DFT results

We ran r2SCAN+rVV10 on the reaction Si-O + H2 → Si-H + H-O of one molecule with one Si-O bond in normal-density SiO2 continuous random network generated by bond switching (for one representative 1.6 Å Si–O bond, attacked Si coordinated by 4 O, leaving O by 2 Si, Si–O–Si angle 147°) (remark: this method missed its lab check on reaction energies; the glass is a bond-switching model) and found that its free energy of reaction (each gas at 1 bar, 25 °C) is 2.05 eV, its free energy of reaction (each gas at 1 bar, 400 °C) is 2.52 eV and its free energy of reaction (each gas at 1 bar, 900 °C) is 3.15 eV. We ran r2SCAN+rVV10 on a top Hf atom (originally bonded to 4 O and 3 Cl) carrying 2 NH2 (the surface has 2 Cl fewer) on chlorinated monoclinic HfO2(-111), with 9.2 Cl per nm² (1.31 nm² cell) (remark: includes the strain of a crowded layer) and found that its Bader charge of the Hf atom is 2.52 e, its total Bader charge of the ligands is -1.17 e, its outward displacement of the Hf atom is 2.82 Å, its length of the Hf atom's shortest bond to the surface is 2.31 Å and its number of the Hf atom's remaining bonds to the surface is 2.